DFT results

| crystal | space group | case | theory | remark | result |
|---|---|---|---|---|---|
| CoZnSn | Ama2 | (100) slab, 10.3 Å thick film | TM | - | work function 4.51 eV |
| TaC (tantalum monocarbide) | I4/mmm | neutral carbon vacancy (VC), -1.6% biaxial (001) strain, 32-atom supercell, C-rich conditions | GGA-PBEsol | - | formation energy 0.53 eV |
| Ti2MoRh9 | P4/mmm | - | HSE | - | density of states within about 0.4 eV of the Fermi level 0.436 states/eV per atom |
| Ca2Pd3Bi | R-3m | - | PET-OMat-S (machine-learned potential) | - | formation energy -0.65 eV/atom |
| 2H-tin(IV) sulfide | - | vanadium-for-tin substitution, 1-in-9 replacement | HSE06+D3(BJ) | - | calculated gap between filled and empty levels 0.000 eV; largest spin moment on one atom 1.518 μB |
| Ag2Cu5 | R-3m | (10-11) slab, 11.5 Å thick film | GGA-PBEsol | - | surface energy 1.25 J/m2 |
| Hf4ZnAlN2 | P-6m2 | neutral aluminum vacancy (VAl), 32-atom host supercell | r2SCAN+SOC | - | density of states within about 0.4 eV of the Fermi level 0.403 states/eV per atom |
| Pd4Ni2Ge2Si | Amm2 | (010) surface, 21.7 Å film | DFT-LDA | doubtful: it includes the strain energy of another functional's geometry | surface energy 1.93 J/m2 |
| Pb4Si4Ge3C5 | Imm2 | - | PET-MAD-S 1.6 (machine-learned potential) | - | shear modulus (Hill average) 35.16 GPa; Young's modulus (Hill average) 91.04 GPa; highest zone-centre vibration of the computed cell 747.0 cm⁻¹; Poisson's ratio (Hill average) 0.294; longitudinal speed of sound in a polycrystal 4.252 km/s; transverse speed of sound in a polycrystal 2.295 km/s |
| YCuS2 | Pnma | (100) slab, 19.9 Å thick film | r²SCAN | - | calculated band gap 1.95 eV |
| Cs4RuO4 | C2/m | (010) slab, 13.2 Å thick film | HSE | - | surface energy 0.37 J/m2 |
| CeAu4ZnGa | I-4m2 | - | MACE-MPA-0 (machine-learned potential) | - | formation energy -0.45 eV/atom |
| Ba2TeH2 | I4/mmm | - | r²SCAN | doubtful | hole mass (harmonic mean over directions) 0.843 m_e |
| Sc6ZnGeN8 | P-42m | carbon-for-nitrogen substitution (CN) (next to 1 Ge and 3 Sc), 1-in-16 replacement | GGA-PBEsol | - | calculated gap between filled and empty levels 0.268 eV |
| Y4PtAl3 | Pmm2 | neutral yttrium vacancy (VY) (next to 6 Al and 1 Pt), 32-atom host supercell | r²SCAN | - | density of states within about 0.4 eV of the Fermi level 0.762 states/eV per atom |
| Ca5ZnO6 | C2/m | (010) slab, 5.0 Å thick film | HSE | - | calculated band gap 2.18 eV |